First-principles data

AlGeNi (No. 216), Co incorporated on the Ni sublattice, 1 in 8 by DFT (PBEsol) => substitution energy E_sub 0.36 eV
NbO9Sr3Ti2 (No. 164), S incorporated on the O sublattice (next to 2 Ti), 1 in 27 by hybrid DFT (HSE06) => substitution energy E_sub 3.82 eV
ordered GaP0.8As0.2 (No. 119), (100) slab, 3.9 Å film by DFT (PBEsol) => surface energy γ 0.67 J/m^2
AsS2 (No. 4), Ga incorporated on the S sublattice (site 3 of 8), 1 in 16 by OFR2 => total magnetic moment per cell 1 μB, highest spin magnetic moment among all atomic sites 0.112 μB
monoclinic InO4Ta by DD-RSH-CAM => theoretical largest spacing between adjacent energy levels near the Fermi level 6.498 eV, theoretical E_LUMO − E_HOMO 6.498 eV
CaNb3O8 (No. 8) by PBEsol+DMFT => maximum long-time d-shell magnetic moment in the paramagnetic phase 0.259 μB, largest unscreened (instantaneous) d-shell local moment 1.419 μB, effective mass enhancement 1.172
CuMgPd2 (No. 123), neutral vacant Pd site, 32-atom cell by DFT (PBEsol) => N(E) within ~0.4 eV of E_F 0.289 states/eV per atom
Cd3Zn2Te5 (Cm), (010) surface, 6.7 Å film by PET-OMAD-S (machine-learned potential) => surface energy γ 0.29 J/m^2
As4CdIn2Si (No. 121) by PET-OMat-S (machine-learned potential) => bulk modulus B 53 GPa
Co4Ni4Ti (No. 139) by SevenNet-0 (machine-learned potential) => Debye temperature (elastic) 407.6 K
AgAlCu2 (No. 59), (100) slab, 4.3 Å film by DFT (r2SCAN) => N(E) within ~0.2 eV of E_F 0.458 states/eV per atom
α-C2SiTi3, Hf incorporated on the Ti sublattice (3-fold site), 1 in 24 by r2SCAN+SOC (remark: doubtful: it includes the strain energy of another functional's geometry) => substitution energy E_sub 0.22 eV
V2W4CN5 (P3m1), S substituting for N (site 5 of 5), 5% S by DFT (r2SCAN) (remark: doubtful: the cells may differ in a second way, such as a distortion that only some of them made, so their differences needn't come from the stated change) => unit-cell edge length c 17.69 Å, relative change in volume per atom 4.980 %
SrRu4Sb12 (Im-3), Bi substituting for Sb, 1 in 24 by optB88-vdW (remark: doubtful: it includes the strain energy of another functional's geometry) => substitution energy E_sub 0.40 eV
AsNi3S (No. 26), (010) slab, 12.9 Å film by optB88-vdW (remark: doubtful: it includes the strain energy of another functional's geometry) => surface energy γ 0.93 J/m^2
Y3CuZn2 (P4/mmm) by DFT (r2SCAN) => bulk modulus B 68 GPa
ordered Hf0.125Zr0.125Ti0.75N (No. 69) by DFT (r2SCAN) => mean separation ⟨d⟩ between zirconium and its 6 closest neighbors 2.208 Å
TlF3 (Pnma), (010) surface, 7.1 Å film by hybrid DFT (HSE06) => ionization potential (IP) 11.01 eV
CuAl2-type Ta2Ni (I4/mcm), Li substituting for Ni, 1 in 8 by DFT-LDA => N(E) within ~0.4 eV of E_F 0.990 states/eV per atom
Fe4NiPd4 (No. 139) by EAM (force field) => G_Hill 50.22 GPa, E_Hill 137.1 GPa, single-crystal elastic constant C11 256.7 GPa, single-crystal elastic constant C12 100.8 GPa, single-crystal elastic constant C13 152.5 GPa, single-crystal elastic constant C33 199.7 GPa
La2Sb (Pnma), (001) surface, 21.0 Å film by hybrid DFT (HSE06) (remark: doubtful: it includes the strain energy of another functional's geometry) => surface energy γ 0.83 J/m^2
Cu2Te (C2/m), neutral Te vacancy, 24-atom cell by HSEsol => N(E) within ~0.4 eV of E_F 0.197 states/eV per atom
ordered CdSn0.5Si0.5O3 (No. 146), Sb incorporated on the Sn sublattice, 1 in 4 by hybrid DFT (HSE06) => theoretical largest spacing between adjacent energy levels near the Fermi level 2.926 eV, theoretical E_LUMO − E_HOMO 0.000 eV
AlC2Nb (No. 166) by HISS => theoretical E_gap 0.00 eV